clean MgO(100) surface, surface Mg atom (bonded to 5 O, and to F of the adsorbate; 0.3 Å above the adsorbate-free surface's top heavy atom) beside reacted XeF2 (split into Xe (with no bond to the surface) and 2 × F (on Mg)), coverage 0.71 × 10¹⁴ cm⁻² by r2SCAN ΔSCF on r2SCAN+rVV10 geometries (remark: its lab check passed, but had no case like this; other products may be lower) -> Mg 2p3/2 BE shift from the substrate signal 0.75 eV, Mg 2p3/2 initial-state shift vs. the substrate line 0.40 eV, final-state contribution to the Mg 2p3/2 core-level shift relative to the substrate peak 0.35 eV